{"compound": "Cu2ZnSnSSe3", "space_group": "P1", "system": "P substituting for S, 1 in 4", "method": "SCAN+rVV10", "remark": "doubtful: it includes the strain energy of another functional's geometry", "substitutional energy [eV]": 1.19}
{"compound": "TaSe2", "space_group": "P-6m2", "system": "Pd substituting for Ta (site 1 of 3), 1 in 16", "method": "TM", "remark": "doubtful: it includes the strain energy of another functional's geometry", "substitutional energy [eV]": 1.88}